Calculated properties

| Formula | Symmetry | Case | Functional | Remark | Result |
|---|---|---|---|---|---|
| interstitial O near the interface of HfO2/SiO2 on Si(001) | - | 1.9 Å into the amorphous HfO2 from interface 2, the first interface of SiO2 with HfO2, bonded to 2 Hf + 1 O at charge 0, bonded to 3 Hf at charge -2, Fermi level at the VBM of Si, against O2 molecules | HISS | one site in one model; not checked against measurements | formation energy (charge 0) 0.38 eV; formation energy (charge -2) -2.16 eV |
| oxidation of the Ge–Ge bond in the Ge model cluster GeH(GeH3)2-GeH3 by aqueous H2SO5 | - | microsolvated by 3 additional waters, 1 M etchant with its components preassociated, oxidation in a single step | ωB97M-V/SMD//B3LYP-D4 | this method missed its lab check; probably too high, as this functional overestimates saddles with a long O-O bond | Gibbs energy of the transition state relative to the separated reactants (2 Ge-O bonds form, Ge-Ge breaks and O-O breaks, 25 °C) 143.5 kJ/mol |
| the aqueous cleavage of the Si-N bond of SiH(OH)2-NHSiH3 (a cluster model of silicon nitride) by F⁻ with NH4⁺ | - | 3 further explicit waters, etchant at 1 mol/L, its parts already together, associative path | DLPNO-CCSD(T)/CBS//B3LYP-D4 plus ωB97M-V/SMD solvation | this method missed its lab check; ωB97M-V's Si-N barriers are far below those from measured etch rates | Gibbs energy barrier at 25 °C (largest rise from the reactants or any minimum reached first) 63.2 kJ/mol; log10 of the Eyring rate per bond in s⁻¹ (25 °C, 1 mol/L of preassociated etchant) 1.7 |
| H interstitial in 10:1:1 (In:Ga:Zn) amorphous In-Ga-Zn oxide | - | sample #7, 177 atoms | DD-PBE0 | a learned potential made the glass; the activation energy is too high, to judge by measurements | long-range migration barrier from the deepest site (charge +1) 1.26 eV |
| otherwise H-covered Si(110) | - | reaction Si2H6(g) → SiH3* + SiH3* (dissociative adsorption) at two top atoms that face each other across a trough (bare Si and bare Si), 1.25 nm² cell | rev-vdW-DF2//r2SCAN+rVV10 | r2SCAN+rVV10 missed its lab check on barriers; a barrierless path may exist | activation barrier (from the adsorbed state) 0.34 eV; transition-state energy (relative to the separated reactants) 0.05 eV; reverse barrier 2.42 eV; overall barrier (largest rise from any state to a later one) 0.34 eV |
| hafnium carbide (HfC) | Fm-3m, #225 | Mn diffusing interstitially | PBEsol on r2SCAN geometries | - | magnetic moment of Mn (at the transition state) 0 μB |
| the gas-phase protolysis Ta((CH3)3CN)(N(CH3)2)3 + CH3CH(CH3)OH → Ta(CH3CH(CH3)O)((CH3)3CN)(N(CH3)2)2 + HN(CH3)2 | - | - | ωB97M-V//ωB97X-D3(BJ) | - | Eckart tunneling factor at the highest transition state (100 °C) 1; Eckart tunneling factor at the highest transition state (200 °C) 1; Eckart tunneling factor at the highest transition state (300 °C) 1; Eckart tunneling factor at the highest transition state (400 °C) 1 |
| Q³ α-cristobalite SiO2(101) surface (4.9 SiOH nm⁻²) | - | band of the antisymmetric deformation of CH3 bonded to In (4 modes per cell) at the reacting site after the step Hf-O-H* + InMe3 → Hf-O-InMe2* + CH4 (earlier: HfCl4 binds at O-H and loses Cl as HCl, then H2O replaces the grafted group's Cl with OH, releasing HCl (three times)), cell area 1.6 nm² | DFT (PBEsol) | such values missed their lab check in r2SCAN+rVV10; noisy force constants; the product may have lower forms | harmonic wavenumber (intensity-weighted mean) 1382 cm-1 |
| gas-phase ion-pair formation e⁻ + MnCp(CO)2(CNMe) → Mn(CO)2(CNMe)⁺ + Cp⁻ + e⁻ | - | CNMe: methyl isocyanide | B2GP-PLYP-D3(BJ)//ωB97X-D3(BJ) | not checked against measurements; the double hybrid and the other functionals disagree | thermochemical threshold energy at 0 K 9.84 eV |
| gaseous BMe3(PMe3) | - | name: trimethyl(trimethylphosphine)boron | binary-encounter-Bethe (BEB) theory on G0W0 levels//ωB97X-D3(BJ) | not checked against measurements | total electron-impact ionization cross section at 10 eV 0.213 Å²; total electron-impact ionization cross section at 12 eV 1.15 Å²; total electron-impact ionization cross section at 15 eV 3.91 Å²; total electron-impact ionization cross section at 20 eV 10.1 Å²; total electron-impact ionization cross section at 30 eV 18.8 Å²; total electron-impact ionization cross section at 50 eV 25.2 Å² |
| perovskite BaTiO3 with 2 Na for Ba and 2 Ta for Ti in 8 formula units | - | one quasi-random cell, stress-free, space group Cm, pseudocubic axes a ≤ b ≤ c, single domain at 0 K and fixed strain | r2SCAN+rVV10 with PBEsol's Born charges and ε∞ | this method missed its lab check; seems to include a switch that may be irreversible; the cell is polar, so this may be a frozen ferroelectric's response | permittivity between fields of ±1 MV/cm (along b) 203; polarization induced by 1 MV/cm (along b, in the stiffer sense) 5.64 μC/cm²; energy density stored at 1 MV/cm (along b, in the stiffer sense) 2.71 J/cm³ |
| reactant complex of the gas-phase protolysis Pt(CH3)CpCl2 + HCl → PtCpCl3 + CH4 | - | spin singlet | PBE0-D3(BJ)//ωB97X-D3(BJ) | not checked against measurements | enthalpy at 298 K relative to the separated reactants -36.3 kJ/mol |